Simulation summary

| crystal | symmetry | case | functional | remark | result |
|---|---|---|---|---|---|
| HfO2 | Pca2_1, #29 | Be_i defect, at the global minimum of its migration energy profile | HSE06 | not checked against measurements | lowest principal value of the force dipole tensor at defect charge q = +2, Fermi level at the top of the valence band (positive when it dilates the crystal) -3.7 eV; intermediate principal double-force moment of the defect (elastic dipole, positive = expansive), charge +2, Fermi level at the top of the valence band 6.5 eV; maximum principal elastic dipole, charge +2, E_F − E_VBM = 0 (positive for expansion) 15.1 eV |
| AlN | - | Fe_Al-Va_Al pair, at the global minimum of its migration energy profile | r2SCAN | a rival form or path lies close; the supercell may bias an open shell's anisotropy; not checked against measurements | lowest principal value of the force dipole tensor at defect charge q = -3, Fermi level at the top of the valence band (positive when it dilates the crystal) -10.7 eV; intermediate principal double-force moment of the defect (elastic dipole, positive = expansive), charge -3, Fermi level at the top of the valence band 25.5 eV; maximum principal elastic dipole, charge -3, E_F − E_VBM = 0 (positive for expansion) 25.6 eV |
| 3C-CSi | F-43m, #216 | In_i defect, at the global minimum of its migration energy profile | PBEsol | not checked against measurements | lowest principal value of the force dipole tensor at defect charge q = +3, Fermi level at the top of the valence band (positive when it dilates the crystal) 21.7 eV; intermediate principal double-force moment of the defect (elastic dipole, positive = expansive), charge +3, Fermi level at the top of the valence band 27.0 eV; maximum principal elastic dipole, charge +3, E_F − E_VBM = 0 (positive for expansion) 28.9 eV |
| N2OSi2 | Cmc2_1, #36 | O_N-Va_Si pair, minimum-energy configuration at every charge state | DD-r²SCAN | not checked against measurements | lowest principal value of the force dipole tensor at defect charge q = -1, Fermi level at the top of the valence band (positive when it dilates the crystal) -30.0 eV; intermediate principal double-force moment of the defect (elastic dipole, positive = expansive), charge -1, Fermi level at the top of the valence band 1.0 eV; maximum principal elastic dipole, charge -1, E_F − E_VBM = 0 (positive for expansion) 3.6 eV |
| alpha-Al2O3 | R-3c, #167 | O_i-O_i pair, minimum-energy configuration at every charge state | r2SCAN | the supercell may bias an open shell's anisotropy; not checked against measurements | lowest principal value of the force dipole tensor at defect charge q = +1, Fermi level at the top of the valence band (positive when it dilates the crystal) 25.6 eV; intermediate principal double-force moment of the defect (elastic dipole, positive = expansive), charge +1, Fermi level at the top of the valence band 31.7 eV; maximum principal elastic dipole, charge +1, E_F − E_VBM = 0 (positive for expansion) 39.4 eV |
| β-N4Si3 | - | Mg_Si-Va_N pair, minimum-energy configuration at every charge state | DD-r²SCAN | not checked against measurements | lowest principal value of the force dipole tensor at defect charge q = +1, Fermi level at the top of the valence band (positive when it dilates the crystal) 13.5 eV; intermediate principal double-force moment of the defect (elastic dipole, positive = expansive), charge +1, Fermi level at the top of the valence band 15.0 eV; maximum principal elastic dipole, charge +1, E_F − E_VBM = 0 (positive for expansion) 24.3 eV |
| Si | - | Ta_Si defect, minimum-energy configuration at every charge state | HSE06 | - | lowest principal value of the force dipole tensor at defect charge q = +1, Fermi level at the top of the valence band (positive when it dilates the crystal) -10.7 eV; intermediate principal double-force moment of the defect (elastic dipole, positive = expansive), charge +1, Fermi level at the top of the valence band 6.1 eV; maximum principal elastic dipole, charge +1, E_F − E_VBM = 0 (positive for expansion) 6.1 eV |
| alpha-quartz O2Si | P3_221, #154 | O_i defect, minimum-energy configuration at every charge state | DD-r²SCAN | not checked against measurements | lowest eigenvalue of the elastic dipole tensor in charge state 0 (positive for lattice expansion) -1.0 eV; P_2 (q = 0), elastic dipole tensor eigenvalue with P_1 ≤ P_2 ≤ P_3 (positive for expansion) 0.0 eV; elastic dipole tensor, max. principal value (q = 0, > 0 for expansion) 12.4 eV |
| GaN | - | B_Ga-Li_Ga pair, minimum-energy configuration at every charge state | HSE06 | not checked against measurements | lowest principal value of the force dipole tensor at defect charge q = -1, Fermi level at the top of the valence band (positive when it dilates the crystal) -15.3 eV; intermediate principal double-force moment of the defect (elastic dipole, positive = expansive), charge -1, Fermi level at the top of the valence band -12.7 eV; maximum principal elastic dipole, charge -1, E_F − E_VBM = 0 (positive for expansion) -11.0 eV |
| GaInO4Zn | P2/m, #10 | F_O-N_O pair, cation-ordered supercell, global-minimum configuration found per charge state | HSE06 | not checked against measurements | lowest eigenvalue of the elastic dipole tensor in charge state 0 (positive for lattice expansion) 1.9 eV; P_2 (q = 0), elastic dipole tensor eigenvalue with P_1 ≤ P_2 ≤ P_3 (positive for expansion) 3.2 eV; elastic dipole tensor, max. principal value (q = 0, > 0 for expansion) 5.5 eV |
| bixbyite In2O3 | Ia-3 | Zr on In's site next to a vacancy of In, in the lowest form on its migration path | PBEsol | a rival form or path lies close; not checked against measurements | lowest principal value of the force dipole tensor at defect charge q = -2, Fermi level at the top of the valence band (positive when it dilates the crystal) 1.7 eV; intermediate principal double-force moment of the defect (elastic dipole, positive = expansive), charge -2, Fermi level at the top of the valence band 2.8 eV; maximum principal elastic dipole, charge -2, E_F − E_VBM = 0 (positive for expansion) 6.9 eV |